Calculated properties

GaP (gallium monophosphide), interstitial Ga (Ga_i), N↑ − N↓ equivalent to 0 μB at q = +1 and 1 μB at q = 0 | DD-r2SCAN (remark: one charge is never the lowest (negative U); one vibration describes it poorly; from an extrapolated curve; such values missed their lab check) | HR factor, q = 0, starting at the q = +1 geometry 60
ZnTe (zinc telluride), Zn monovacancy (V_Zn), N↑ − N↓ equivalent to 0 μB at q = 0 and 1 μB at q = -1 | HSE06 hybrid DFT (remark: the spin is unsure; one vibration describes it poorly; from an extrapolated curve; such values missed their lab check) | HR factor, q = 0, starting at the q = -1 geometry 51